Simulation summary

Crystal, Space group, Case, Functional, Result
ordered In0.5Ga0.25Al0.25P, "R3m, rhombohedral", "neutral aluminum on the indium site (AlIn) (site 2 of 2), 32-site supercell", DFT (r2SCAN), mean outward shift of the defect site's first shell of neighbours -0.132 Å; largest shift of a host atom 0.152 Å
ZrPtGe2, Pmn21, -, DFT (PBE), density of states within about 0.2 eV of the Fermi level 0.408 states/eV per atom